With PET-OMat-S (machine-learned potential), we obtain for AlB3W8 (space group P422, tetragonal) a K0 of 288 GPa.
With DFT (PBEsol), we obtain for IrTa (space group Cmcm, orthorhombic) a softest optical mode frequency at q = 0 (negative if unstable) of 101.0 cm-1, an electron-phonon interaction constant lambda of 0.504 and an electronic mean free path ℓ at 300 K of 5.919 nm.